Calculated properties

| Formula | Symmetry | System | Theory | Remark | Result |
|---|---|---|---|---|---|
| double perovskite Ba2MgWO6 | Fm-3m | (111) surface | GGA-PBEsol | - | surface energy per unit area 1.21 J m⁻² |
| Ba₂Pt | R-3m | (0001)-oriented surface | RPBE | on (0001), O next to Ba, H to Ba and Pt | RPBE energy barrier for H₂O dissociation from the molecularly adsorbed state 0.28 eV; E_TS for H₂O dissociation in RPBE -0.01 eV; E_ads(dissociated H₂O, adjacent fragments, RPBE) -1.45 eV |